| Formula | Symmetry | Case | Theory | Remark | Result |
|---|---|---|---|---|---|
| ordered Ba0.5Ca0.5Au(110) surface | P4/mmm | film thickness 5.3 Å | HSE06 | doubtful: it includes the strain energy of another functional's geometry | specific surface energy 0.47 J/m^2 |
| Ga2Al3P5 | C2 | (100) surface, 17.3 Å film | PBEsol | - | specific surface energy 1.53 J/m^2 |
| Ti2Ni9Sb | P4/mmm | Si at the Sb position (Si_{Sb}), substituted fraction x = 1/4 | LDA | - | near-Fermi-level density of states (DOS, window half-width ≈ 0.4 eV) 0.458 states/eV per atom |
| HfWSi2C4 | P3m1 | In at the Si position (In_{Si}) (site 1 of 2), substituted fraction x = 1/8 | optB88-vdW | - | near-Fermi-level density of states (DOS, window half-width ≈ 0.4 eV) 0.350 states/eV per atom |